At the optB88-vdW//rev-vdW-DF2 level, the reaction Al(EtCp)Cl* → AlCl* + (EtCp)* on Al-terminated NiAl(100) (remark: the same calculation in rev-vdW-DF2 missed its lab check; an adsorbate's ring lies on the surface, and has nearly left its metal; the barrier may be far too high, as the path may not begin at the reactant's lowest pose; no saddle, as the path falls straight to the products) shows an E_max(proposed path) − E(adsorbed reactant) of 0.58 eV.
According to RPBE//rev-vdW-DF2, SiBr3I* → SiBr3* + I* on the Si/Ti-terminated C54-TiSi2(131) surface (lattice parameters a < b < c) (remark: an adsorbate has partly split; it probably has a faster way to split; no saddle, as the path falls straight to the products; the top lies below the separated reactants or products) has an E_max(proposed path) − E(adsorbed reactant) of -0.02 eV.